Q: What does DFT (LDA) give for neutral zinc on the sulfur site in Cd₃ZnSTe₃ [Amm2] (32-atom cell, μi = μi(pure element)) (remark: doubtful: it includes the strain energy of another functional's geometry)?
A: The formation energy is 3.08 eV.

Task: estimate the DFT (LDA) result for a nanosheet of TeSe₂ [C2/m] (thickness of 4 layers).
Answer: ionization potential 4.98 eV

Task: estimate the DFT-PBEsol result for NaGeP [P6₃mc].
Answer: elastic constant C13 17.94 GPa, elastic constant C33 61.38 GPa, elastic constant C44 17.68 GPa, Poisson's ratio (Hill average) 0.230, longitudinal speed of sound in a polycrystal 4.939 km/s and transverse speed of sound in a polycrystal 2.926 km/s

Task: estimate the DFT-PBEsol result for a (10-10) film of AuBi (about 12 Å thick, with Sn for the outermost Bi).
Answer: mean distance to the nearest neighbour 2.824 Å, height between the outermost atoms 9.867 Å and distance from a replaced site to the nearest atom of the rest of the film 2.836 Å

Task: estimate the DFT-r2SCAN result for a neutral vacant platinum site in Co₂PtNi [I4/mmm] (36 atoms per supercell).
Answer: mean outward shift of the defect site's first shell of neighbours -0.067 Å and largest shift of a host atom 0.079 Å

Q: What does DFT-PBEsol give for NbFeIrAl [F4̄3m]?
A: The lattice constant a is 6.064 Å.

Task: estimate the TM result for a neutral vacant potassium site (site 1 of 2) in K₂TiWN₄ [I4̄] (40-atom cell, μi = μi(pure element)) (remark: doubtful: it includes the strain energy of another functional's geometry).
Answer: formation energy 3.02 eV

Task: estimate the DFT-r2SCAN result for a neutral vacant silicon site (next to 1 Ge, 1 Nb, 4 Si and 4 W) in NbWGe₂Si₂ [P4mm] (24 atoms per supercell).
Answer: density of states within about 0.4 eV of the Fermi level 0.363 states/eV per atom

Task: estimate the DFT-r2SCAN result for a substitutional sodium impurity at the strontium site in SrCaGa₄ [F4̄3m] (x_Na = 25%).
Answer: lattice constant a 7.987 Å, mean distance from the doped site to its 16 nearest neighbours 3.306 Å and change in volume per atom -1.410 %

Q: What does MACE-MPA-0 (machine-learned potential) give for a substitutional cobalt impurity at the palladium site in Sc₄Pd₂AuIn [R3̄m] (1/8 substitution)?
A: The substitution energy is 1.33 eV.

Task: estimate the DFT (LDA) result for a slab model of the (110) surface of WIr (film thickness ~8 Å, {100}-oriented with respect to the parent cubic axes, Co in place of the outermost Ir).
Answer: magnetic moment 0.00 μB/atom

Task: estimate the r²SCAN+rVV10 result for neutral selenium on the sulfur site (site 2 of 2) in W₂SSe₃ [P3m1] (48-atom cell, μi = μi(pure element)).
Answer: formation energy 0.50 eV

Q: What does PET-MAD-S 1.6 (machine-learned potential) give for a (100) slab of NbPt₂ [Immm] (t_film = 7.0 Å)?
A: The surface energy is 2.49 J/m2.

Task: estimate the rVV10 result for a nanosheet of HfMoSn₂Se₈ [C2/m] (thickness of 2 layers) (remark: not the ground state; doubtful: the cells may differ in a second way, such as a distortion that only some of them made, so their differences needn't come from the stated change).
Answer: work function 5.69 eV

Q: What does BEEF-vdW give for a (101̄1) slab of SrMg₂As₂ [P3̄m1] (t_film = 10.1 Å)?
A: The calculated band gap is 1.35 eV.

Task: estimate the DFT-PBEsol result for ZrCoSi [Pnma].
Answer: formation energy -0.94 eV/atom